Calculated properties

Crystal & Case & Functional & Remark & ¹⁷O C_Q [MHz] \\
\hline
InGaZnO$_{4}$ in the amorphous state & O atom (bonded to 1 In, 2 Ga and 1 Zn; 2.59 Å from the defect) at interstitial H (charge -1; as a hydroxyl; nearest metals Ga at 2.4 Å, Ga at 2.5 Å, Ga at 2.7 Å, In at 2.8 Å and Ga at 2.9 Å) & LAK on r²SCAN geometries & such values missed their lab check; a learned potential made the glass; it may ionize in a larger cell; metals trap two of the electrons, and in HSE06 such forms are almost never as stable as charge +1 & 2.29 \\